Simulation summary

With r²SCAN+SOC, we obtain for WHg₂TlF₆ (Immm) a formation enthalpy of -1.98 eV per atom.
With PBEsol, we obtain for Sc₃Se (Cmcm) a formation enthalpy of -0.87 eV per atom.
Calculations on a CaMgCu(101̄0) slab (P6̄2m) (19.5 Å thick film) with PBEsol (remark: doubtful) yield an electronic DOS in a window of about ±0.2 eV centered on the Fermi energy of 0.583 states/eV per atom.
With GFN1-xTB (tight binding), we obtain for a neutral Ge vacancy (site 3 of 6) in SnGe6 (R-3m) (42-atom cell) an electronic DOS in a window of about ±0.4 eV centered on the Fermi energy of 0.240 states/eV per atom.
Calculations on a neutral Hf-on-Ru antisite in Hf2RuGe2 (P4/mbm) (30-atom cell) with r2SCAN yield an electronic DOS in a window of about ±0.4 eV centered on the Fermi energy of 0.437 states/eV per atom.
With r²SCAN+rVV10, we obtain for ZrPdTe₄ (P3̄m1) an a of 4.007 Å and a cell length c of 12.12 Å.
Calculations on a neutral O monovacancy (VO) (next to 2 Cd and 2 Zn) in ordered Cd₀.₅Zn₀.₅O (Cmmm) (32-atom cell, μi = μi(pure element)) with r2SCAN yield an E_form of 2.91 eV.
With PBEsol, we obtain for a neutral N vacancy (site 1 of 6) in InAl2B3N6 (Cm) (36-atom cell) (remark: doubtful: the moment doesn't fit the electron count, so bands are partly filled on this k-mesh) a calculated highest occupied to lowest unoccupied eigenvalue gap of 0.000 eV.
Calculations on Ta3W2Mo (Cmmm) with HSE06 yield a formation enthalpy of -0.13 eV per atom.
Calculations on RuIr₈ (I4/mmm) with SevenNet-0 (machine-learned potential) yield a compression modulus of 311 GPa.
Calculations on an ordered RuGe₀.₅Si₀.₅(110) slab (Fm3̄m) (6.3 Å thick film) with r²SCAN+SOC yield an electronic DOS in a window of about ±0.2 eV centered on the Fermi energy of 0.522 states/eV per atom.
Calculations on a 2D sheet of SiAsS (P1̄) (layer count 1) with r²SCAN+D3(BJ) yield an electron band mass of 0.33 m₀.
Calculations on an Al dopant on a Mn site (AlMn) in MnGa₄ (Im3̄m) (on 1 of 8 sublattice sites) with r2SCAN (remark: doubtful) yield a M_tot per cell of 1.176 Bohr magnetons.
With PBEsol, we obtain for the (001) surface of AgAuCuSn (P21/m) (10.4 Å film) a vacuum work function of 4.51 eV.
With TM, we obtain for a Ga₂BP₃(112̄0) slab (P3m1) (7.3 Å thick film) an EA of 4.42 eV.
With PBEsol, we obtain for AgHg₂GaSe₂S₂ (Fmm2) a formation enthalpy of -0.32 eV per atom.
Calculations on a (001)-oriented slab of zinc tungstate (ZnWO₄) (approximately 8 Å in thickness, {101}-oriented in the parent tetragonal frame, selenium in place of the outermost oxygen) with r2SCAN yield an EA of 5.75 eV.
Calculations on a neutral Sc monovacancy (VSc) in ScAgSe₂ (P4̄2₁m) (supercell size: 32 atoms) with r2SCAN yield an average outward breathing displacement of the defect's nearest neighbours of 0.102 Å and a maximum change in position of a host atom of 0.234 Å.
Calculations on a (101̄0)-oriented slab of Sr₃PdSn₃Bi₂ (thickness t ≈ 14 Å (ordered-cell indices), Eu substitution at the outermost Sr sites) with HSE06 (remark: doubtful) yield a vacuum work function of 3.24 eV.
Calculations on ZrNiZn₃ (P2₁/m) with PET-OMat-S (machine-learned potential) yield a compression modulus of 106 GPa.
Calculations on Ti₅Mo₂C₇ (R3̄m) with OFR2 yield an electronic DOS in a window of about ±0.4 eV centered on the Fermi energy of 0.285 states/eV per atom.
Calculations on a C dopant on a N site (CN) (site 1 of 7) in Hf₃Ti₄N₇ (I4mm) (dopant: C, 7.14%) with r²SCAN+SOC yield an electronic DOS in a window of about ±0.4 eV centered on the Fermi energy of 0.366 states/eV per atom.
Calculations on SnGe₃Si₁₀ (R3m) with HSEsol yield an electronic DOS in a window of about ±0.4 eV centered on the Fermi energy of 0.053 states/eV per atom.
With r2SCAN, we obtain for MgSO4 (I41/amd) a formation enthalpy of -2.06 eV per atom. When MgSO4 (orthorhombic) is measured, the formation enthalpy is -1284.9 kJ/mol (298 K).
Calculations on the neutral Pb self-interstitial (Pbᵢ) in Pb₆SSe₃Te₂ (C2/m) (36-atom cell, μi = μi(pure element)) with vdW-DF3-opt2 (remark: doubtful: it includes the strain energy of another functional's geometry) yield an E_form of 2.28 eV.
Calculations on a Hf₂Ta₂C₃(112̄0) slab (R3m) (4.8 Å thick film) with BEEF-vdW yield an electronic DOS in a window of about ±0.2 eV centered on the Fermi energy of 0.746 states/eV per atom.
Calculations on the (100) surface of BaAg2In2 (P4/nmm) (7.2 Å film) with PBEsol (remark: doubtful: the cells may differ in a second way, such as a distortion that only some of them made, so their differences needn't come from the stated change) yield a surface energy γ of 0.73 J m⁻².
With SevenNet-l3i5 (machine-learned potential), we obtain for V₄Cr₃Mo₂ (Cm) a formation enthalpy of -0.09 eV per atom.
With HSE06, we obtain for a neutral S monovacancy (VS) in BaMgS₂O₈ (R3̄) (supercell size: 48 atoms) (remark: doubtful) a calculated largest Eg near the Fermi energy of 3.226 eV.
With PBEsol, we obtain for a Mg₂Pt₄Pd₂B(101) slab (I4/mmm) (9.3 Å thick film) (remark: doubtful) an electronic DOS in a window of about ±0.2 eV centered on the Fermi energy of 0.605 states/eV per atom.
Calculations on a neutral Cu vacancy (site 4 of 5) in Pt4NiCu11 (Fmmm) (32-atom cell, from the pure elements) with HSE06 (remark: doubtful: it includes the strain energy of another functional's geometry) yield an E_form of 1.36 eV.
With PBEsol, we obtain for a N dopant on an O site (NO) (next to 2 Ir) in Ba₃CaIr₂O₉ (P3̄m1) (dopant: N, 11.1%) an electronic DOS in a window of about ±0.4 eV centered on the Fermi energy of 0.272 states/eV per atom, a M_tot per cell of 0.000 Bohr magnetons and a largest local magnetic moment (spin contribution) of 0.000 Bohr magnetons.